Calculated properties

* B8 barium monoxide (10-10) surface, 16.2 Å thin film: HSE06 ionization energy 2.38 eV [observed: BaO (Fm-3m): ionisation energy 5 eV (photoemission threshold)]
* AgZnAsO4 [I-4], (100) surface, 7.5 Å film: r²SCAN+rVV10 ionization energy 6.83 eV
* tetragonal Al2PSb (1 1 0) surface [I-42d], 4.1 Å thin film: r²SCAN+D3(BJ) ionization energy 5.79 eV
* La4N2O3 [C2/m], (010) surface, 7.3 Å film: HSE06 ionization energy 3.60 eV